{"compound": "Ti2O2N", "space_group": "Pnma", "method": "DFT-PBE", "energy of formation [eV/atom]": -2.32}
{"compound": "B2Ca5Ni9Sn2", "space_group": "P-6m2, hexagonal", "method": "DFT-r2SCAN", "energy of formation [eV/atom]": -0.34}
{"compound": "Eu2C6HS", "space_group": "R3m, rhombohedral", "method": "DFT-r2SCAN", "energy of formation [eV/atom]": -0.61}
{"compound": "AlSc", "space_group": "Cmcm, orthorhombic", "method": "DFT-r2SCAN", "energy of formation [eV/atom]": -0.42}
{"compound": "CeCoC2", "space_group": "Cc", "method": "DFT-r2SCAN", "energy of formation [eV/atom]": -0.33}
{"compound": "CoLa2NiO6", "space_group": "P21/c, monoclinic", "method": "DFT-r2SCAN", "energy of formation [eV/atom]": -2.52}
{"compound": "CuO8Pt5", "space_group": "P-4m2, tetragonal", "method": "DFT-PBEsol", "energy of formation [eV/atom]": -0.52}
{"compound": "TaW2", "space_group": "Fmmm, orthorhombic", "method": "DFT-r2SCAN", "energy of formation [eV/atom]": -0.07}
{"compound": "CeCsO7Ta2", "space_group": "P4/mmm, tetragonal", "method": "DFT-r2SCAN", "energy of formation [eV/atom]": -3.19}
{"compound": "InTiCl3", "space_group": "C2/m", "method": "r²SCAN+U+rVV10", "energy of formation [eV/atom]": -1.47}
{"compound": "eta-CMo", "method": "DFT-r2SCAN", "energy of formation [eV/atom]": 0.10, "experiment": "CMo (phase not stated): formation enthalpy = -28.5 kJ/mol (298.15 K)"}
{"compound": "AlNb2V4Zn", "space_group": "Pmmm, orthorhombic", "method": "DFT-r2SCAN", "energy of formation [eV/atom]": -0.07}
{"compound": "Pt2Sn3Sr3", "space_group": "P-62m, hexagonal", "method": "DFT-r2SCAN", "energy of formation [eV/atom]": -0.76}
{"compound": "BiBr3", "space_group": "C2/m, monoclinic", "method": "r²SCAN+D4", "energy of formation [eV/atom]": -0.83, "experiment": "BiBr3 (P21/c): formation enthalpy = -276 kJ/mol (298 K)"}
{"compound": "GeISb", "space_group": "P3m1, trigonal", "method": "r²SCAN+D4", "energy of formation [eV/atom]": -0.04}
{"compound": "CuMg2AlSe4", "space_group": "Pmn21", "method": "r²SCAN+rVV10", "energy of formation [eV/atom]": -1.08}